Calculated properties

Task: estimate the TASK on r2SCAN geometries result for silicon (space group Fd-3m) with a substitutional carbon concentration of 1.5×10²¹ atoms/cm³ (3.12 at.%) (neutral dopants in a periodic supercell, undoped r2SCAN lattice parameters, without SOC) (remark: the same calculation in HSE06 missed its lab check).
Answer: theoretical doping-induced band gap change between the host-like band edges 0.015 eV

Q: What does LAK on r2SCAN geometries give for indium-doped 3C-SiC (F-43m) with [In_C] = 7.6×10²⁰ cm⁻³ (1.56% of that sublattice) (neutral dopants in a periodic supercell, undoped r2SCAN lattice parameters, without SOC) (remark: not checked against measurements)?
A: The theoretical doping-induced band gap change between the host-like band edges is 0.097 eV.

Task: estimate the r2SCAN result for a 3C-SiC crystal (F-43m) with 3.0×10²¹ aluminum atoms per cubic centimeter incorporated on 6.25% of its silicon sites (neutral dopants in a periodic supercell, undoped r2SCAN lattice parameters, without SOC) (remark: the same calculation in HSE06 missed its lab check).
Answer: theoretical doping-induced band gap change between the host-like band edges 0.000 eV

Q: What does LAK on r2SCAN geometries give for germanium (space group Fd-3m) with a substitutional arsenic concentration of 1.4×10²¹ atoms/cm³ (3.12 at.%) (periodically repeated neutral dopants, lattice constants fixed at the undoped r2SCAN values, no SOC, L-point conduction band edge) (remark: the same calculation in HSE06 missed its lab check)?
A: The theoretical doping-induced band gap change between the host-like band edges is -0.036 eV.

Q: What does TASK on r2SCAN geometries give for the 4H polytype of SiC (P6₃mc) in which gallium occupies 1.56% of the carbon sites (7.6×10²⁰ dopants per cm³) (periodically repeated neutral dopants, h site coordinated by 4 Si, r2SCAN lattice constants of the pristine host, site symmetry 3m, no SOC) (remark: not checked against measurements; another form is close in energy, and other methods may prefer it)?
A: The theoretical doping-induced band gap change between the host-like band edges is 0.127 eV.

Q: What does TASK on r2SCAN+rVV10 geometries give for 2H-MoSe2 (P63/mmc) with Ta on 3.12% of the Mo sites (5.0×10²⁰ cm⁻³) (bulk layered crystal, periodic array of neutral dopants, at the undoped r2SCAN+rVV10 lattice, no spin-orbit coupling) (remark: the same calculation in HSE06 missed its lab check)?
A: The theoretical doping-induced band gap change between the host-like band edges is -0.037 eV.

Task: estimate the TASK on r2SCAN geometries result for SnO2 (space group P42/mnm) with 1.04% of the O atoms replaced by Cl (5.7×10²⁰ cm⁻³) (periodic neutral dopants on C_2v sites, pristine r2SCAN cell, no SOC) (remark: the same calculation in HSE06 missed its lab check; another form is close in energy, and other methods may prefer it).
Answer: theoretical doping-induced band gap change between the host-like band edges -0.018 eV

Task: estimate the HSE06 on r2SCAN geometries result for Mg-doped GaAs (F-43m, 8.1×10²⁰ cm⁻³, 3.7% of Ga sites substituted) (neutral dopants in a periodic supercell, undoped r2SCAN lattice parameters, without SOC) (remark: this method missed its lab check).
Answer: theoretical doping-induced band gap change between the host-like band edges -0.029 eV

Task: estimate the LAK on r2SCAN geometries result for Sn-doped GaAs (F-43m, 8.1×10²⁰ cm⁻³, 3.7% of Ga sites substituted) (neutral dopants in a periodic supercell, undoped r2SCAN lattice parameters, without SOC) (remark: the same calculation in HSE06 missed its lab check).
Answer: theoretical doping-induced band gap change between the host-like band edges -0.057 eV

Q: What does r2SCAN give for In2O3 (space group Ia-3) with 6.25% of the In atoms replaced by Y (1.9×10²¹ cm⁻³) (neutral dopant in a periodic supercell, site coordinated by 6 O, undoped r2SCAN lattice parameters, site symmetry 2, without SOC) (remark: the same calculation in HSE06 missed its lab check; another form is close in energy, and other methods may prefer it)?
A: The theoretical doping-induced band gap change between the host-like band edges is 0.237 eV.

Task: estimate the TASK on r2SCAN geometries result for Be-doped InP (F-43m, 6.1×10²⁰ cm⁻³, 3.12% of In sites substituted) (ordered neutral dopants, r2SCAN+rVV10 lattice parameters of the pristine host, spin-orbit coupling neglected) (remark: the same calculation in HSE06 missed its lab check).
Answer: theoretical doping-induced band gap change between the host-like band edges -0.001 eV

Q: What does LAK on r2SCAN+rVV10 geometries give for substitutionally doped 2H-WSe2 (P63/mmc, As on Se, site fraction 6.25%, N_As = 2.0×10²¹ cm⁻³) (layered bulk crystal, periodic neutral dopants, pristine r2SCAN+rVV10 cell, no SOC) (remark: the same calculation in HSE06 missed its lab check)?
A: The theoretical doping-induced band gap change between the host-like band edges is -0.156 eV.

Task: estimate the r2SCAN result for 4H-SiC (P63mc) with a substitutional As concentration of 1.0×10²¹/cm³ (2.08% of C lattice sites) (periodically repeated neutral dopants, h site coordinated by 4 Si, r2SCAN lattice constants of the pristine host, site symmetry 3m, no SOC) (remark: the same calculation in HSE06 missed its lab check; another form is close in energy, and other methods may prefer it).
Answer: theoretical doping-induced band gap change between the host-like band edges -0.112 eV

Task: estimate the r2SCAN result for Si-doped InP (F-43m, 3.1×10²⁰ cm⁻³, 1.56% of In sites substituted) (ordered neutral dopants, r2SCAN+rVV10 lattice parameters of the pristine host, spin-orbit coupling neglected) (remark: the same calculation in HSE06 missed its lab check).
Answer: theoretical doping-induced band gap change between the host-like band edges -0.052 eV

Q: What does TASK on r2SCAN geometries give for O-doped GaN (P63mc, 1.39% of N sites substituted, 6.1×10²⁰ cm⁻³) (neutral dopants in a periodic supercell, undoped r2SCAN lattice parameters, without SOC) (remark: the same calculation in HSE06 missed its lab check)?
A: The theoretical doping-induced band gap change between the host-like band edges is -0.077 eV.

Q: What does r2SCAN on r2SCAN+rVV10 geometries give for 2H-MoSe2 (space group P63/mmc) with P replacing 2.08% of the Se atoms (6.7×10²⁰ cm⁻³) (layered bulk crystal, periodic neutral dopants, pristine r2SCAN+rVV10 cell, no SOC) (remark: the same calculation in HSE06 missed its lab check)?
A: The theoretical doping-induced band gap change between the host-like band edges is -0.090 eV.